At the SevenNet-l3i5 (machine-learned potential) level, bismuth nickel oxide [No. 161] (remark: doubtful: it relaxed to a cell whose proportions differ from the given one's by over 8%) shows a shear modulus (Hill average) of 48.45 GPa, a Young's modulus (Hill average) of 126.6 GPa, an elastic constant C11 of 198.6 GPa, an elastic constant C12 of 102.1 GPa, an elastic constant C13 of 77.85 GPa and an elastic constant C33 of 118.9 GPa.